Within DFT (r2SCAN), an O atom (bonded to 1 In, 1 Ga and 2 Zn; 2.64 Å from the defect) at an O vacancy holding one H (charge -1; as H on metal; the missing O was bonded to 2 In and 1 Zn; nearest metals Zn at 1.4 Å, Ga at 1.5 Å, In at 2.4 Å, Zn at 2.9 Å and Zn at 3.5 Å) in amorphous InGaZnO₄ quenched at 3 K/ps (remark: not checked against measurements; a learned potential made the glass; metals trap two of the electrons, and in HSE06 such forms are almost never as stable as charge +1; without the cell's charged background, about 0.2 eV higher per unit of positive charge; with the core hole its sign may differ) is found to have an initial-state ΔBE(O 1s) vs. the O mean in the defect-free film of 0.26 eV and a defect-induced initial-state shift in the O 1s binding energy of the same atom of 0.08 eV.